Simulation summary

AsFMg2O4 [Cc] was studied in DFT-r2SCAN, where its occupation n_2p per F atom equals 5.8 and its fluorine 2p band centre (filled states only, valence band top at zero) equals -3.09 eV.
Within DFT-r2SCAN, CuMg2Sc [I4/mmm] is found to have an occupation n_3d per Sc atom of 2.2, an occupied Sc 3d band centre relative to EF of -1.40 eV, an occupation n_3d per Cu atom of 9.7 and an occupied Cu 3d band centre relative to EF of -3.26 eV.
FeGa2GeO6 [C2/c] was studied in r2SCAN+U, where its occupation n_3d per Fe atom equals 6.2, its iron 3d band centre (filled states only, valence band top at zero) equals -3.34 eV, its occupation n_4s per Ga atom equals 0.5, its gallium 4s band centre (filled states only, valence band top at zero) equals -7.92 eV, its occupation n_4p per Ga atom equals 0.8 and its gallium 4p band centre (filled states only, valence band top at zero) equals -5.76 eV.
As2CaK2Zn [Ibam] was studied in r2SCAN+rVV10, where its occupation n_3p per K atom equals 6.0, its potassium 3p band centre (filled states only, valence band top at zero) equals -14.53 eV, its occupation n_3d per Zn atom equals 10, its zinc 3d band centre (filled states only, valence band top at zero) equals -6.46 eV, its occupation n_4s per As atom equals 1.8 and its arsenic 4s band centre (filled states only, valence band top at zero) equals -9.63 eV.